First-principles data

crystal & case & theory & remark & O Bader charge (core-hole state, incl. hole charge) [e] & extra electrons in the adsorbate's Bader volumes with the core hole relative to the ground state (overestimate of charge transfer) \\
\hline
clean m-HfO₂(001) & O atom (bonded to Ru) of intact adsorbed RuO4, coverage 0.95 per nm² & r2SCAN on r2SCAN+rVV10 geometries & the surface is metastable, as it has a lower form; a bond of the surface opens; less sure, as electrons probably drifted into a level that the hole pulls down & -0.34 & 0.55 \\